Calculated properties

Task: estimate the r2SCAN meta-GGA result for cubic HeCu₄Al₈ (Pm-3m, no. 221) (NM calculation).
Answer: calculated band gap 0.00 eV

Task: estimate the r2SCAN meta-GGA result for trigonal BiHg₂Zr₄N₃ (P-3m1, no. 164).
Answer: density 9.94 g/cm³, cohesive energy 5.22 eV/atom and states at Fermi level 0.35 per eV per atom

Task: estimate the r²SCAN+rVV10 result for orthorhombic La₂CCl₂ (Immm, no. 71).
Answer: net moment 0.09 μB/atom

Task: estimate the r2SCAN meta-GGA result for orthorhombic CdGa₂O₄ (cadmium gallium oxide) (Pnma, no. 62).
Answer: density 7.33 g/cm³, energy above competing phases 38 meV/atom and cohesive energy 4.41 eV/atom
Experiment gives CdGa2O4 (spinel, Fd-3m) a density of 6.62 g/cm³ (X-ray density).